## LaRhSi₃ (No. 107), r2SCAN lattice parameters and atomic positions
DFT-PBEsol results
Sharvin conductance per unit area through the (001) plane: 0.380 ×10¹⁵ S/m²
Sharvin conductance per unit area through the (100) plane: 0.434 ×10¹⁵ S/m²
Sharvin conductance per unit area through the (110) plane: 0.448 ×10¹⁵ S/m²
Sharvin conductance per unit area through the (101) plane: 0.442 ×10¹⁵ S/m²
Sharvin conductance per unit area through the (111) plane: 0.447 ×10¹⁵ S/m²

## Cu4Al (P213), r2SCAN structure
LAK results
Sharvin conductance per unit area through the (001) plane: 0.403 ×10¹⁵ S/m²
Sharvin conductance per unit area through the (110) plane: 0.399 ×10¹⁵ S/m²
Sharvin conductance per unit area through the (111) plane: 0.410 ×10¹⁵ S/m²

## Sc3SnB (Pm-3m), r2SCAN structure
DFT (r2SCAN) results
Sharvin conductance per unit area through the (001) plane: 0.125 ×10¹⁵ S/m²
Sharvin conductance per unit area through the (110) plane: 0.124 ×10¹⁵ S/m²
Sharvin conductance per unit area through the (111) plane: 0.128 ×10¹⁵ S/m²

## NaAlSi (No. 129), r2SCAN lattice parameters and atomic positions
DFT-PBEsol results
Sharvin conductance per unit area through the (001) plane: 0.0284 ×10¹⁵ S/m²
Sharvin conductance per unit area through the (100) plane: 0.153 ×10¹⁵ S/m²
Sharvin conductance per unit area through the (110) plane: 0.170 ×10¹⁵ S/m²
Sharvin conductance per unit area through the (101) plane: 0.135 ×10¹⁵ S/m²
Sharvin conductance per unit area through the (111) plane: 0.158 ×10¹⁵ S/m²

## TlBi₂ (No. 191), r2SCAN lattice parameters and atomic positions
DFT (r2SCAN) results
remark: without dispersion, so weakly bound layers or chains may lie too far apart; the lattice has imaginary phonons at 295 K in one or more functionals
Sharvin conductance per unit area through the (0001) plane: 0.711 ×10¹⁵ S/m²
Sharvin conductance per unit area through the (10-10) plane: 0.603 ×10¹⁵ S/m²
Sharvin conductance per unit area through the (11-20) plane: 0.631 ×10¹⁵ S/m²
Sharvin conductance per unit area through the (10-11) plane: 0.772 ×10¹⁵ S/m²

## LuPt2Si (Pnma), r2SCAN structure, axes c < b < a
DFT-PBEsol results
Sharvin conductance per unit area through the (111) plane: 0.341 ×10¹⁵ S/m²

## FeB-type YNi, structure optimized with r2SCAN, axes chosen so that a > c > b
DFT-PBEsol results
Sharvin conductance per unit area through the (111) plane: 0.521 ×10¹⁵ S/m²

## alpha-BaAl₂Ge₂, r2SCAN-optimized geometry with lattice parameters b < a < c
DFT (r2SCAN) results
remark: its Fermi surface is small, so slight doping could change this greatly
Sharvin conductance per unit area through the (111) plane: 0.0354 ×10¹⁵ S/m²

## B2 SrCd, r2SCAN lattice parameters and atomic positions
LAK results
Sharvin conductance per unit area through the (001) plane: 0.491 ×10¹⁵ S/m²
Sharvin conductance per unit area through the (110) plane: 0.558 ×10¹⁵ S/m²
Sharvin conductance per unit area through the (111) plane: 0.596 ×10¹⁵ S/m²

## TaPt₂ (No. 63), structure relaxed with r2SCAN, axes chosen so that a > b > c
DFT (r2SCAN) results
Sharvin conductance per unit area through the (001) plane: 0.535 ×10¹⁵ S/m²
Sharvin conductance per unit area through the (100) plane: 0.415 ×10¹⁵ S/m²
Sharvin conductance per unit area through the (010) plane: 0.484 ×10¹⁵ S/m²
Sharvin conductance per unit area through the (110) plane: 0.480 ×10¹⁵ S/m²
Sharvin conductance per unit area through the (101) plane: 0.516 ×10¹⁵ S/m²
Sharvin conductance per unit area through the (011) plane: 0.476 ×10¹⁵ S/m²

## BaPt₂Cd₄ (No. 136), r2SCAN lattice parameters and atomic positions
r2SCAN + spin-orbit coupling results
Sharvin conductance per unit area through the (001) plane: 0.465 ×10¹⁵ S/m²
Sharvin conductance per unit area through the (100) plane: 0.328 ×10¹⁵ S/m²
Sharvin conductance per unit area through the (110) plane: 0.339 ×10¹⁵ S/m²
Sharvin conductance per unit area through the (101) plane: 0.462 ×10¹⁵ S/m²
Sharvin conductance per unit area through the (111) plane: 0.452 ×10¹⁵ S/m²

## V₈N (No. 136), r2SCAN lattice parameters and atomic positions
DFT-PBEsol results
Sharvin conductance per unit area through the (001) plane: 1.07 ×10¹⁵ S/m²
Sharvin conductance per unit area through the (100) plane: 0.620 ×10¹⁵ S/m²
Sharvin conductance per unit area through the (110) plane: 0.643 ×10¹⁵ S/m²
Sharvin conductance per unit area through the (101) plane: 1.03 ×10¹⁵ S/m²
Sharvin conductance per unit area through the (111) plane: 1.00 ×10¹⁵ S/m²

## YGe₃ (No. 63), DFT-r2SCAN optimised structure, c_0 < a_0 < b_0
hybrid DFT (HSE06) results
Sharvin conductance per unit area through the (001) plane: 0.563 ×10¹⁵ S/m²
Sharvin conductance per unit area through the (100) plane: 0.544 ×10¹⁵ S/m²
Sharvin conductance per unit area through the (010) plane: 0.227 ×10¹⁵ S/m²
Sharvin conductance per unit area through the (110) plane: 0.538 ×10¹⁵ S/m²
Sharvin conductance per unit area through the (101) plane: 0.524 ×10¹⁵ S/m²
Sharvin conductance per unit area through the (011) plane: 0.556 ×10¹⁵ S/m²

## γ-ZrNiH₃, at the r2SCAN equilibrium geometry, lattice constants ordered a < c < b
DFT (r2SCAN) results
Sharvin conductance per unit area through the (001) plane: 0.509 ×10¹⁵ S/m²
Sharvin conductance per unit area through the (100) plane: 0.564 ×10¹⁵ S/m²
Sharvin conductance per unit area through the (010) plane: 0.459 ×10¹⁵ S/m²
Sharvin conductance per unit area through the (110) plane: 0.565 ×10¹⁵ S/m²
Sharvin conductance per unit area through the (101) plane: 0.578 ×10¹⁵ S/m²
Sharvin conductance per unit area through the (011) plane: 0.495 ×10¹⁵ S/m²

## Pt₃Bi₂S₂ (No. 199), r2SCAN lattice parameters and atomic positions
hybrid DFT (HSE06) results
Sharvin conductance per unit area through the (001) plane: 0.206 ×10¹⁵ S/m²
Sharvin conductance per unit area through the (110) plane: 0.203 ×10¹⁵ S/m²
Sharvin conductance per unit area through the (111) plane: 0.206 ×10¹⁵ S/m²

## Lu₂Ni₂In (No. 127), r2SCAN lattice parameters and atomic positions
LAK results
Sharvin conductance per unit area through the (001) plane: 0.493 ×10¹⁵ S/m²
Sharvin conductance per unit area through the (100) plane: 0.388 ×10¹⁵ S/m²
Sharvin conductance per unit area through the (110) plane: 0.407 ×10¹⁵ S/m²
Sharvin conductance per unit area through the (101) plane: 0.509 ×10¹⁵ S/m²
Sharvin conductance per unit area through the (111) plane: 0.516 ×10¹⁵ S/m²

## RbCu4Se3 (P4/mmm), r2SCAN structure
LAK results
Sharvin conductance per unit area through the (001) plane: 0.0862 ×10¹⁵ S/m²
Sharvin conductance per unit area through the (100) plane: 0.275 ×10¹⁵ S/m²
Sharvin conductance per unit area through the (110) plane: 0.260 ×10¹⁵ S/m²
Sharvin conductance per unit area through the (101) plane: 0.263 ×10¹⁵ S/m²
Sharvin conductance per unit area through the (111) plane: 0.254 ×10¹⁵ S/m²

## LaRh (Cmcm), r2SCAN structure, axes a < c < b
r2SCAN + spin-orbit coupling results
Sharvin conductance per unit area through the (001) plane: 0.289 ×10¹⁵ S/m²
Sharvin conductance per unit area through the (100) plane: 0.241 ×10¹⁵ S/m²
Sharvin conductance per unit area through the (010) plane: 0.185 ×10¹⁵ S/m²
Sharvin conductance per unit area through the (110) plane: 0.238 ×10¹⁵ S/m²
Sharvin conductance per unit area through the (101) plane: 0.265 ×10¹⁵ S/m²
Sharvin conductance per unit area through the (011) plane: 0.287 ×10¹⁵ S/m²

## YPdSi (No. 59), at the r2SCAN equilibrium geometry, lattice constants ordered a < c < b
r2SCAN + spin-orbit coupling results
Sharvin conductance per unit area through the (111) plane: 0.336 ×10¹⁵ S/m²

## Hf₂Ga₃ (No. 43), DFT-r2SCAN optimised structure, c_0 < a_0 < b_0
r2SCAN + spin-orbit coupling results
Sharvin conductance per unit area through the (111) plane: 0.449 ×10¹⁵ S/m²

## La₂CCl (No. 166), r2SCAN lattice parameters and atomic positions
DFT (r2SCAN) results
Sharvin conductance per unit area through the (0001) plane: 0.186 ×10¹⁵ S/m²
Sharvin conductance per unit area through the (10-10) plane: 0.417 ×10¹⁵ S/m²
Sharvin conductance per unit area through the (11-20) plane: 0.424 ×10¹⁵ S/m²
Sharvin conductance per unit area through the (10-11) plane: 0.413 ×10¹⁵ S/m²

## Ca₂Hg (No. 62), r2SCAN-optimized geometry with lattice parameters b < a < c
DFT (r2SCAN) results
Sharvin conductance per unit area through the (111) plane: 0.385 ×10¹⁵ S/m²

## Heusler LiRhGa₂
DFT-PBEsol results
remark: not checked against measurements
Sharvin conductance per unit area through the (001) plane: 0.960 ×10¹⁵ S/m²
Sharvin conductance per unit area through the (110) plane: 0.915 ×10¹⁵ S/m²
Sharvin conductance per unit area through the (111) plane: 0.947 ×10¹⁵ S/m²
orientation-averaged ballistic conductance per unit area: 0.940 ×10¹⁵ S/m²

## Ru₅Si₃ (No. 55), DFT-r2SCAN optimised structure, c_0 < a_0 < b_0
LAK results
Sharvin conductance per unit area through the (111) plane: 0.540 ×10¹⁵ S/m²

## La₃Te₄ (No. 220), r2SCAN lattice parameters and atomic positions
r2SCAN + spin-orbit coupling results
remark: without dispersion, so weakly bound layers or chains may lie too far apart
Sharvin conductance per unit area through the (001) plane: 0.245 ×10¹⁵ S/m²
Sharvin conductance per unit area through the (110) plane: 0.249 ×10¹⁵ S/m²
Sharvin conductance per unit area through the (111) plane: 0.260 ×10¹⁵ S/m²

## CaZnSn (No. 194), r2SCAN lattice parameters and atomic positions
r2SCAN + spin-orbit coupling results
Sharvin conductance per unit area through the (0001) plane: 0.0339 ×10¹⁵ S/m²
Sharvin conductance per unit area through the (10-10) plane: 0.0725 ×10¹⁵ S/m²
Sharvin conductance per unit area through the (11-20) plane: 0.0742 ×10¹⁵ S/m²
Sharvin conductance per unit area through the (10-11) plane: 0.0676 ×10¹⁵ S/m²

## orthorhombic copper(II) telluride, crystal structure from r²SCAN, cell edges a, b, c in order of increasing length
DFT (r2SCAN) results
remark: without dispersion, so weakly bound layers or chains may lie too far apart; the lattice has imaginary phonons at 295 K in one or more functionals
Sharvin conductance per unit area through the (111) plane: 0.600 ×10¹⁵ S/m²

## YMgAg (No. 189), r2SCAN lattice parameters and atomic positions
DFT (r2SCAN) results
Sharvin conductance per unit area through the (0001) plane: 0.638 ×10¹⁵ S/m²
Sharvin conductance per unit area through the (10-10) plane: 0.361 ×10¹⁵ S/m²
Sharvin conductance per unit area through the (11-20) plane: 0.363 ×10¹⁵ S/m²
Sharvin conductance per unit area through the (10-11) plane: 0.624 ×10¹⁵ S/m²

## LaRhZn (Pnma), r2SCAN structure, axes b < a < c
hybrid DFT (HSE06) results
Sharvin conductance per unit area through the (111) plane: 0.371 ×10¹⁵ S/m²

## Y₂Cu₂In (No. 127), r2SCAN lattice parameters and atomic positions
r2SCAN + spin-orbit coupling results
Sharvin conductance per unit area through the (001) plane: 0.648 ×10¹⁵ S/m²
Sharvin conductance per unit area through the (100) plane: 0.445 ×10¹⁵ S/m²
Sharvin conductance per unit area through the (110) plane: 0.422 ×10¹⁵ S/m²
Sharvin conductance per unit area through the (101) plane: 0.658 ×10¹⁵ S/m²
Sharvin conductance per unit area through the (111) plane: 0.642 ×10¹⁵ S/m²

## SrPdIn₂ (No. 63), at the r2SCAN equilibrium geometry, lattice constants ordered a < c < b
LAK results
Sharvin conductance per unit area through the (001) plane: 0.464 ×10¹⁵ S/m²
Sharvin conductance per unit area through the (100) plane: 0.383 ×10¹⁵ S/m²
Sharvin conductance per unit area through the (010) plane: 0.331 ×10¹⁵ S/m²
Sharvin conductance per unit area through the (110) plane: 0.378 ×10¹⁵ S/m²
Sharvin conductance per unit area through the (101) plane: 0.409 ×10¹⁵ S/m²
Sharvin conductance per unit area through the (011) plane: 0.442 ×10¹⁵ S/m²

## Ag₃O (No. 162), r2SCAN lattice parameters and atomic positions
r2SCAN + spin-orbit coupling results
remark: it has a gap, or nearly one, in some functional, so may be no metal
Sharvin conductance per unit area through the (0001) plane: 0.134 ×10¹⁵ S/m²
Sharvin conductance per unit area through the (10-10) plane: 0.112 ×10¹⁵ S/m²
Sharvin conductance per unit area through the (11-20) plane: 0.112 ×10¹⁵ S/m²
Sharvin conductance per unit area through the (10-11) plane: 0.123 ×10¹⁵ S/m²